- monoclinic HfO2, H in an interstitial position, defects of charge +1, no scattering by free electrons or holes, mean over crystal directions: r2SCAN + T-matrix and Boltzmann transport (remark: this method missed its lab check on dopants that give free carriers; the defect's scattering is probably a little low; the host's anharmonic force constants fit less well than usual) number density of defects degrading the 300 K lattice thermal conductivity by 10% 2.5e+20 cm⁻³
- amorphous In-Ga-Zn oxide (In:Ga:Zn = 3:1:1), H atom (of a hydroxyl; nearest O at 0.981 and 1.73 Å; its O has In at 2.23 Å (which has 6 O), In at 2.31 Å (6 O), In at 2.32 Å (7 O)) at interstitial H (charge -1; as a hydroxyl; nearest metals In at 2.5 Å, In at 2.6 Å, In at 2.7 Å, Zn at 2.8 Å and In at 2.8 Å): LAK on r2SCAN geometries (remark: such values missed their lab check, which had only other elements; a learned potential made the glass; metals trap two of the electrons, and in HSE06 such forms are almost never as stable as charge +1; includes a lasting rearrangement of the glass) ²H NMR quadrupolar coupling parameter C_Q 0.239 MHz, asymmetry parameter of the nuclear quadrupole interaction 0.01
- the reaction Pt(CH3)* → Pt(CH2)* + H* on Si-terminated PtSi(011) (axes b < a < c): harmonic transition-state theory on r2SCAN+rVV10//rev-vdW-DF2 (remark: the same calculation in rev-vdW-DF2 missed its lab check on barriers; the barrier may be too low, as DFT didn't follow the whole path) log10 of the forward rate coefficient in s⁻¹ at 200 °C 4.7, log10 of the forward rate coefficient in s⁻¹ at 300 °C 6.0, log10 of the forward rate coefficient in s⁻¹ at 400 °C 6.9, base-10 logarithm of the per-site reverse rate constant in s⁻¹ at 300 °C and unit coverages 5.9
- CO-precovered Ru(0001) (3.9 CO per nm²) with adsorbed RuO, slab cell with a surface area of 1.02 nm²: RPBE//rev-vdW-DF2 (remark: the same calculation in rev-vdW-DF2 missed its lab check on clean surfaces) ΔEf (vs. Ru(s), H2O(g), H2(g)) 1.86 eV, adsorption energy penalty vs. the clean surface (positive = weaker binding) 0.66 eV
- amorphous In-Ga-Zn oxide (In:Ga:Zn = 2:1:2), Zn atom (neighbours O at 1.89, 2.00, 2.01 and 2.13 Å; nearest metal Zn at 2.99 Å; 3.56 Å from the defect) at interstitial H (charge +1; as a hydroxyl; nearest metals Ga at 2.3 Å, Zn at 2.5 Å, In at 2.5 Å, Ga at 2.6 Å and Zn at 2.9 Å): r2SCAN ΔSCF (remark: not checked against measurements; a learned potential made the glass; without the cell's charged background, about 0.2 eV higher per unit of positive charge) ΔEB(Zn 2p) with respect to the pristine-film Zn average 0.21 eV
- the reaction SiBr3I* → SiBr3* + I* on Si-terminated tetragonal WSi2(112): RPBE//rev-vdW-DF2 (remark: an adsorbate has partly split; the reactant is unbound in this method, so this means little) reaction barrier measured from the adsorbed reactant 0.30 eV
- gas-phase reaction TaI2 → TaI + I: ωB97M(2)//PBE0-D3(BJ) (remark: a ground state's spin is unsure; spin-orbit coupling is treated only roughly) BDE at 298 K 401.3 kJ/mol
- amorphous In-Ga-Zn oxide (In:Ga:Zn = 2:2:1), O atom (bonded to 1 In, 2 Ga and 1 Zn; to 1 In, 1 Ga and 1 Zn without the defect; 2.62 Å from the defect) at interstitial H (charge -1; as a hydroxyl; nearest metals Ga at 2.4 Å, Zn at 2.4 Å, Ga at 2.6 Å, In at 2.8 Å and Zn at 2.9 Å): DFT-r2SCAN (remark: not checked against measurements; a learned potential made the glass; it may ionize in a larger cell; metals trap two of the electrons, and in HSE06 such forms are almost never as stable as charge +1; without the cell's charged background, about 0.2 eV higher per unit of positive charge; with the core hole its sign may differ) initial-state O 1s core-level binding energy shift relative to the O average in the defect-free film 0.40 eV, initial-state contribution to the O 1s binding energy shift, referenced to the same atom with no defect present 0.55 eV
- InGaZnO4 in the amorphous phase, Ga atom (bonded to 5 O; 3.28 Å from the defect) at an O vacancy holding one H (charge -1; as H on metal; the missing O was bonded to 3 In and 1 Zn; nearest metals Zn at 1.5 Å, Zn at 1.7 Å, Zn at 1.8 Å, Zn at 2.4 Å and Zn at 3.2 Å): DFT-r2SCAN (remark: not checked against measurements; a learned potential made the glass; metals trap two of the electrons, and in HSE06 such forms are almost never as stable as charge +1; includes a lasting rearrangement of the glass; without the cell's charged background, about 0.2 eV higher per unit of positive charge; with the core hole its sign may differ) initial-state Ga 1s core-level binding energy shift relative to the Ga average in the defect-free film 0.00 eV, initial-state contribution to the Ga 1s binding energy shift, referenced to the same atom with no defect present 0.09 eV
- ZrO2(-111) in the monoclinic phase, hydroxylated with 4.5 bridge-site OH per nm², etch step *Zr + *OH + HF(g) + H2O(g) → *Zr-F + H2O(g) + H2O(g) (HF turning OH into H2O, with H2O as the proton's relay), 1.33 nm² slab cell: r2SCAN+rVV10 (remark: not checked against measurements; no saddle was found; the barrier from the intact adsorbed state is unknown) forward activation energy, relative to the initial state (IS) 0.00 eV, overall activation energy with desorption included, taken as the largest climb from any state to a later one 1.88 eV
- NEt3 adsorbed on Si(100)-(2×1), with one Cl on each dimer atom, coverage 0.85 per nm², intact: r2SCAN+rVV10 (remark: not checked against measurements) adsorption energy, negative when adsorption is favourable -0.43 eV
- dissociation of adsorbed HI into adsorbed H and I on W(110): RPBE//rev-vdW-DF2 (remark: not checked against measurements) reaction energy relative to isolated adsorbed species, without coadsorbate interactions -2.34 eV
- gaseous MoOI4, 10 Pa in a N2 background of 100 Pa: unimolecular rate theory on ωB97M-V//PBE0-D3(BJ) (remark: this method missed its lab check on main-group rates; spin-contaminated) common logarithm of the upper bound to the total one-step unimolecular thermal decomposition rate in s⁻¹ at 100 °C 4.9, common logarithm of the upper bound to the total one-step unimolecular thermal decomposition rate in s⁻¹ at 200 °C 5.8, common logarithm of the upper bound to the total one-step unimolecular thermal decomposition rate in s⁻¹ at 300 °C 6.2, common logarithm of the upper bound to the total one-step unimolecular thermal decomposition rate in s⁻¹ at 400 °C 6.4
- 2H-MoS2 in #194, Rh replacing Mo: G₀W₀@r2SCAN + r2SCAN+rVV10 relaxation energies (remark: less sure for a partly filled d or f shell; a charge may not be stable; a lower state may be missing; not converged with the cell's size; not checked against measurements) double acceptor level (-1/-2) above Ev 1.48 eV
- Al-substituted rutile TiO2 (16-f.u. supercell, 2 Al_Ti, 1 oxygen vacancy), lowest arrangement found, (001) film at +1% biaxial strain, space group Fmm2, the ideal rutile cell's axes a ≤ b, single domain at 0 K and fixed strain: DFT (LDA) (remark: the same calculation in r2SCAN+rVV10 missed its lab check; the rutile cell can't hold a distortion that may lower it; functionals disagree on whether it's polar; the cell is polar, so this may be a frozen ferroelectric's response; undoped rutile TiO2 comes out much too soft) out-of-plane dielectric constant between fields of ±1 MV/cm 226, field-induced polarization perpendicular to the film at 1 MV/cm 19.96 μC/cm², out-of-plane energy storage density at 1 MV/cm 6.48 J/cm³
- gallium nitride GaN, Si replacing N, total magnetic moment 2 μB for q = +1 and 1 μB for q = 0: HSE06 + one-dimensional multiphonon theory (remark: one charge is never the lowest (negative U); the same atoms are lower as another defect; from an extrapolated curve; other routes probably dominate; such values missed their lab check badly, and real capture can be far faster) direct nonradiative multiphonon electron capture cross section at T = 300 K, initial charge state +1 2e-24 cm², direct nonradiative multiphonon electron capture cross section at T = 450 K, initial charge state +1 1.8e-23 cm², Cn (300 K, direct multiphonon capture, defect charge q = +1 before capture) 5.3e-17 cm³/s, Eσ for electron capture near 300 K, initial charge state q = +1 0.11 eV
- ScF3(100) (5-fold-coordinated site), reaction ScBr3* → Sc vacancy + ScBr3(g) at a top Sc atom (originally bonded to 5 F), 1.62 nm² slab cell: ωB97M-V//r2SCAN+rVV10 (remark: not checked against measurements; a state may be metastable; the vacancy's form may be peculiar to r2SCAN+rVV10) desorption energy of the volatile etch product 5.30 eV
- amorphous SiO2 with 4.1×10¹⁴ OH/cm², MoF6 adsorbed on a full inhibitor layer of butylphosphonic acid (bound by BuPO3H2 + OH* → PC4H10O3* + H2O; 3.4 per nm²), less one molecule per cell,, in-plane cell area 1.45 nm²: r2SCAN+rVV10 (remark: one patch of a glass that a learned potential made; the slab has a lower form) d(Mo_mol···O_inh), shortest 2.08 Å, height of the precursor's Mo relative to the undisturbed layer's topmost non-H atom -3.2 Å, sum of the Bader net atomic charges over the adsorbed molecule -0.29 e
- hexagonal 2H-WS2 (P63/mmc) with S sites 2.08% occupied by N (7.7×10²⁰ dopants/cm³), bulk layered crystal, periodic array of neutral dopants, at the undoped r2SCAN+rVV10 lattice, site symmetry 3m: r2SCAN+rVV10 (remark: not checked against measurements) interatomic distance from N averaged over its first nearest neighbors (1NN) 2.019 Å, off-centre displacement of nitrogen 0.56 Å, average first-nearest-neighbor (1NN) distance at the host site prior to substitution 2.409 Å
- Y- and Ta-codoped o-ZrO2 (Pca2₁), Y at 3.12% and Ta at 3.12% of the cation sublattice, all stresses relaxed to zero, one SQS model Zr30YTaO64, homogeneous (not domain-wall) switching with polar and spacer layers swapped: r2SCAN+rVV10 (remark: not checked against measurements) energy difference between the reversed and initial states at fixed dopant positions 0.0 meV per formula unit, half of the polarisation reversal 2P_s along the c-axis 53.3 μC/cm²
- Au6 cluster on Pt(111), most stable isomer lying flat on the surface: r2SCAN+rVV10 (remark: the program warned about an electronic state) shortest Au-Au distance in the cluster 2.76 Å, shortest distance to a surface Pt atom 2.70 Å, sum of the Bader charges of the cluster atoms 0.03 e, ms of the cluster (Hirshfeld, net) 0.0 μB, adhesion energy of the cluster to the support, without cluster relaxation energy (positive = attractive) 9.68 eV
- gas-phase reaction Hf(OMe)4 → HfH(OMe)3 + HCHO: CCSD(T)//PBE0-D3(BJ) (remark: not checked against measurements) molar enthalpy of reaction, Δ_rH_m, at 298 K 250.5 kJ/mol
- TiN(111), with a full layer of O in the places of the next N, and H on one O in three, C atom (in C2H7N, which has no bond to the surface; bonded to 3 H and N; one of 2 alike) of reacted Sn(NMe2)4 (split into C6H20N3Sn (with H2 from the slab, with no bond to the surface) and C2H7N (with H from the slab, with no bond to the surface)), coverage 1.08 per nm²: r2SCAN ΔSCF on r2SCAN+rVV10 geometries (remark: not checked against measurements; an idealized termination; other products may be lower; the hole is probably overscreened in this small cell) C 1s core-level shift (CLS) from C bonded to 3 H and one N in the isolated Sn(NMe2)4 molecule, aligned to the vacuum level by adding the adsorbate-free slab's work function -1.27 eV, final-state (screening) part of the C 1s shift (relative to C bonded to 3 H and N in gaseous Sn(NMe2)4, after adding the adsorbate-free surface's work function) -1.02 eV
- the gas-phase dissociation AlH(CF3)⁺ (rearranged) → Al(CF3)⁺ + H: ωB97M-V//ωB97X-D3(BJ) (remark: not checked against measurements) E_diss at 0 K 4.29 eV